DFT (PBEsol) predicts that tetragonal Li4NbO4 (I4/m) (uniaxially strained by +1.5% along [100]) has a strain energy Es of 0.483 meV per atom and a stress along the uniaxial loading direction (positive for tension) of 1.188 GPa.

PBE+D3(BJ) predicts that orthorhombic Se (Pmma) (biaxially strained by -3% in the (001) plane) (remark: doubtful) has a strain energy Es of 12.61 meV per atom.

PET-MAD-S 1.6+D3(BJ) (machine-learned potential) gives monoclinic In4N3Cl3 (Cm) (biaxially strained by +1% in the (001) plane) a strain energy Es of 1.208 meV per atom and a mean in-plane stress σ∥ (positive = tensile) of 0.962 GPa.

DFT (PBEsol) predicts that orthorhombic Pb2TiSnO6 (Pmm2) (+2% (100) biaxial strain, out-of-plane dimension fixed) has a strain energy Es of 7.732 meV per atom and a mean in-plane stress σ∥ (positive = tensile) of 4.842 GPa.

PET-OMAD-S (machine-learned potential) gives Ti4Si3Ge (P2/m) (-1% biaxial strain in the (100) plane) a strain energy Es of 1.318 meV per atom and a mean in-plane stress σ∥ (positive = tensile) of -1.649 GPa.

PET-OMAD-S (machine-learned potential) predicts that alpha-ZrSi (Pnma) (biaxially strained by -0.75% in the (010) plane) has a strain energy Es of 1.614 meV per atom and a mean in-plane stress σ∥ (positive = tensile) of -2.054 GPa.

MACE-MPA-0 (machine-learned potential) predicts that IrCo (R-3m) (-1.2% uniaxial strain along [0001]) has a strain energy Es of 2.465 meV per atom and a stress along the uniaxial loading direction (positive for tension) of -5.129 GPa.

DFT (LDA) gives CaMg2Sb2 (P-3m1) (+1.5% biaxial strain in the (0001) plane) a strain energy Es of 3.933 meV per atom and a mean in-plane stress σ∥ (positive = tensile) of 1.509 GPa.